First-principles data

* Pb3TiO5 [P21], Sc on Ti's site: r²SCAN, against HSE06's band edges defect's donor level, below the conduction-band bottom 3.22 eV, defect's acceptor level, above the valence-band top 0.47 eV, defect's deepest level, from the nearer band edge 0.47 eV, peak of the defect's emission 2.25 eV, defect's classical barrier to capture 1.50 eV
* LuBiO4 [P4/nbm], F_i defect: r²SCAN, against HSE06's band edges defect's donor level, below the conduction-band bottom 0.28 eV, defect's acceptor level, above the valence-band top 1.73 eV, defect's deepest level, from the nearer band edge 0.81 eV
* ilmenite-type MgSnO3 [R-3], Rh on Sn's site: r²SCAN, against HSE06's band edges defect's donor level, below the conduction-band bottom 2.76 eV, defect's acceptor level, above the valence-band top 2.76 eV, defect's deepest level, from the nearer band edge 1.76 eV
* Sr5Ga6O14 [P2_1/c], Mn_Ga defect: r²SCAN, against HSE06's band edges defect's donor level, below the conduction-band bottom 2.54 eV, defect's acceptor level, above the valence-band top 3.23 eV, defect's deepest level, from the nearer band edge 2.22 eV
* Sr2Sc2O5 [C2/m], vanadium substitutional on scandium: r²SCAN, against HSE06's band edges defect's donor level, below the conduction-band bottom 1.88 eV, defect's acceptor level, above the valence-band top 4.37 eV, defect's deepest level, from the nearer band edge 2.00 eV, peak of the defect's emission 2.21 eV, defect's classical barrier to capture 1.16 eV
* Ga3AlN4 [Pm], Mn on Al's site: r²SCAN, against HSE06's band edges defect's donor level, below the conduction-band bottom 2.24 eV, defect's acceptor level, above the valence-band top 2.17 eV, defect's deepest level, from the nearer band edge 1.55 eV
* Bi12GeO20 [I23], Ni_i defect: r²SCAN, against HSE06's band edges defect's donor level, below the conduction-band bottom 1.09 eV, defect's deepest level, from the nearer band edge 1.36 eV, defect's acceptor level, above the valence-band top 3.24 eV
* Ca2BiScO6 [P21/c], interstitial Ag: r²SCAN, against HSE06's band edges defect's donor level, below the conduction-band bottom 0.86 eV, defect's deepest level, from the nearer band edge 1.68 eV, defect's acceptor level, above the valence-band top 2.87 eV
* MgCdSi2As4 [I-4], Ni_Si defect: r²SCAN, against HSE06's band edges defect's donor level, below the conduction-band bottom 1.59 eV, defect's acceptor level, above the valence-band top 0.54 eV, defect's deepest level, from the nearer band edge 0.59 eV, peak of the defect's emission 1.13 eV, defect's classical barrier to capture 1.98 eV
* S12A7 (Sr12Al14O33) [I-4], Co_Al defect: r²SCAN, against HSE06's band edges defect's donor level, below the conduction-band bottom 2.32 eV, defect's acceptor level, above the valence-band top 1.61 eV, defect's deepest level, from the nearer band edge 1.23 eV, peak of the defect's emission 0.00 eV, defect's classical barrier to capture 0.00 eV
* BaTm2O4 [Cmcm], Mg_Tm defect: r²SCAN, against HSE06's band edges (remark: 4f levels left out) defect's donor level, below the conduction-band bottom 3.95 eV
* X2-scandium oxyorthosilicate, Ni_i defect: r²SCAN, against HSE06's band edges defect's donor level, below the conduction-band bottom 2.43 eV, defect's deepest level, from the nearer band edge 3.00 eV
* lead cyanamide (PbCN2) [Pnma], Vac_N defect: a hydrogen-like model (on r²SCAN+rVV10's band mass) (remark: a hydrogen-like estimate) defect's donor level, below the conduction-band bottom 0.01 eV, defect's deepest level, from the nearer band edge 0.01 eV
* PtGe64 [R-3m], Na_i defect: a hydrogen-like model (on r²SCAN's band mass) (remark: a hydrogen-like estimate) defect's donor level, below the conduction-band bottom 0.00 eV, defect's deepest level, from the nearer band edge 0.00 eV
* Ag2HgSnS4 [Pmn21], interstitial N: r²SCAN+rVV10, against HSE06's band edges defect's donor level, below the conduction-band bottom 0.65 eV, defect's deepest level, from the nearer band edge 0.38 eV
* Be2SnSiAs4 [I-4], Bi_Sn defect: r²SCAN, against HSE06's band edges defect's donor level, below the conduction-band bottom 0.68 eV, defect's acceptor level, above the valence-band top 1.07 eV, defect's deepest level, from the nearer band edge 0.64 eV
* tin(IV) sulfide (SnS2) [Fd-3m], Al_Sn defect: r²SCAN, against HSE06's band edges defect's donor level, below the conduction-band bottom 1.24 eV, defect's acceptor level, above the valence-band top 0.84 eV, defect's deepest level, from the nearer band edge 0.84 eV, peak of the defect's emission 0.64 eV, defect's classical barrier to capture 0.15 eV
* MgCd2ZnSe4 [I-4], Li_Zn defect: r²SCAN+rVV10, against HSE06's band edges defect's donor level, below the conduction-band bottom 2.08 eV, defect's acceptor level, above the valence-band top 0.15 eV, defect's deepest level, from the nearer band edge 0.15 eV
* LaScSe3 [Pnma], Hf_La defect: a hydrogen-like model (on r²SCAN's band mass) (remark: a hydrogen-like estimate) defect's donor level, below the conduction-band bottom 0.01 eV, defect's deepest level, from the nearer band edge 0.01 eV
* Mg4Se3S [R3m], As_i defect: r²SCAN+rVV10, against HSE06's band edges defect's donor level, below the conduction-band bottom 2.26 eV, defect's acceptor level, above the valence-band top 2.44 eV, defect's deepest level, from the nearer band edge 1.43 eV
* δ′-SrSiO3 [P21/c], interstitial F: r²SCAN, against HSE06's band edges defect's donor level, below the conduction-band bottom 4.81 eV, defect's acceptor level, above the valence-band top 1.70 eV, defect's deepest level, from the nearer band edge 1.70 eV
* realgar (arsenic(II) sulfide), P_i defect: r²SCAN+rVV10, against HSE06's band edges defect's donor level, below the conduction-band bottom 2.20 eV, defect's acceptor level, above the valence-band top 1.02 eV, defect's deepest level, from the nearer band edge 1.02 eV
* BiSbTe3 [P2/m], Zn_i defect: r²SCAN+rVV10, against HSE06's band edges defect's donor level, below the conduction-band bottom 0.25 eV, defect's deepest level, from the nearer band edge 0.25 eV
* Mg3HgTe4 [P-43m], Tl_Mg defect: r²SCAN+rVV10, against HSE06's band edges defect's donor level, below the conduction-band bottom 0.68 eV, defect's deepest level, from the nearer band edge 0.68 eV, peak of the defect's emission 0.95 eV, defect's classical barrier to capture 0.65 eV